Computed values

With DFT-LDA, we obtain for Zr2TiNi (P4/mmm) a density of states within about 0.2 eV of the Fermi level of 0.938 states/eV per atom, a mean Fermi velocity of 3.002 10⁵ m/s, a shear modulus (Hill average) of 43.61 GPa, a Young's modulus (Hill average) of 118.0 GPa, an elastic constant C11 of 209.7 GPa and an elastic constant C12 of 85.81 GPa.

With DFT (PBEsol), we obtain for hexagonal SrIn5 (P6/mmm) a lowest optical phonon at the zone centre (negative if imaginary) of 34.30 cm⁻¹.

Calculations on tetragonal K4IClBr2 (I-4) with PET-OMat-S (machine-learned potential) yield a shear modulus (Hill average) of 1.32 GPa, a Young's modulus (Hill average) of 3.78 GPa, an elastic constant C11 of 10.48 GPa, an elastic constant C12 of 8.71 GPa, an elastic constant C13 of 8.21 GPa and an elastic constant C33 of 8.19 GPa.

With DFT-LDA, we obtain for trigonal Ga3BN3P (P3m1) a volume of 11.3 Å³/atom.

With M11, we obtain for TiHf3S5Se3 (P3m1) a calculated band gap of 5.18 eV.

With revPBE0, we obtain for monoclinic KSbO2 (C2/c) a calculated smallest direct gap of 3.681 eV.

With HSE06 hybrid DFT, we obtain for trigonal SrMn2Sb2 (P-3m1) (remark: not the ground state; doubtful: it relaxed to a cell whose proportions differ from the given one's by over 8%; without LO-TO splitting) a highest zone-center phonon frequency of 176 cm-1.

With DFT (PBEsol), we obtain for hexagonal TaRh3 (P63/mmc) (remark: without LO-TO splitting) a highest zone-center phonon frequency of 254 cm-1.

With DFT (PBEsol), we obtain for SiSn (P63mc) (at 2 GPa) (remark: without LO-TO splitting) a highest zone-center phonon frequency of 354 cm-1.

Calculations on trigonal RbSi (rubidium silicide) (P3m1) with HSE06+D3(BJ) (remark: doubtful: it includes the strain energy of another functional's geometry) yield a formation energy of 0.11 eV/atom.

Calculations on Nb4CN3 (P2/m) with HSE12 yield a calculated band gap of 0.00 eV.

Calculations on monoclinic K6H4IBr (C2/m) with HSE06 hybrid DFT yield an elastic Debye temperature of 206.0 K.

Calculations on In2Ga2N3As (Pmm2) (+3.6% biaxial strain in the (010) plane) with DFT-LDA yield a density of states within about 0.2 eV of the Fermi level of 0.183 states/eV per atom, an energy relative to the unstrained cell of 26.45 meV/atom and a mean in-plane stress, positive in tension of 6.400 GPa.

With PET-MAD-S 1.6 (machine-learned potential), we obtain for tetragonal Li2GaF5 (P4/mmm) a formation energy of -2.73 eV/atom.

With r2SCAN+rVV10, we obtain for tetragonal VPt2Ag (P4/mmm) a formation energy of -0.41 eV/atom.

With HSE06 hybrid DFT, we obtain for monoclinic SnCl2 (tin(II) chloride) (C2/m) a calculated band gap of 2.78 eV. In the lab, SnCl2 (Pnma) shows a band gap of 3.9 eV.

Calculations on tetragonal GaAl4As5 (I-4) with DFT (PBEsol) yield a long-wavelength refractive index (mean over directions) of 3.191.

With MACE-MPA-0 (machine-learned potential), we obtain for trigonal RbK3Na2P2 (P3m1) (on the lattice of RbK3Na2As2) a lowest optical phonon at the zone centre (negative if imaginary) of 57.74 cm⁻¹.

Calculations on orthorhombic Fe3CoNi (Cmcm) with r2SCAN meta-GGA yield a formation energy of -0.04 eV/atom.

Calculations on monoclinic Cd3In3P3SeS2 (Cm) with HSE06 hybrid DFT yield a volume of 26.1 Å³/atom.

With rVV10, we obtain for trigonal HfMoS3Te (P3m1) a shear modulus (Hill average) of 12.70 GPa, a Young's modulus (Hill average) of 34.63 GPa, an elastic constant C11 of 86.19 GPa, an elastic constant C12 of 60.99 GPa, an elastic constant C13 of 14.93 GPa and an elastic constant C33 of 55.59 GPa.

With DFT (PBEsol), we obtain for trigonal BaMgAu2In2 (P-3m1) (remark: without LO-TO splitting) a highest zone-center phonon frequency of 189 cm-1.

Calculations on monoclinic LuSeO3F (P21/m) with mBEEF (remark: doubtful: it includes the strain energy of another functional's geometry) yield a formation energy of -2.61 eV/atom.

With HSE06 hybrid DFT, we obtain for rhombohedral RbCrS2 (R3m) (+2% biaxial strain in the (10-10) plane, other dimensions held) (remark: without LO-TO splitting) a highest zone-center phonon frequency of 337 cm-1.